When ScHf2Zr (space group Imm2) is calculated with r²SCAN, the B0 is 93 GPa.

When C6H3Cl2OTl (space group P21/c) is calculated with r2SCAN+rVV10, the B0 is 14 GPa.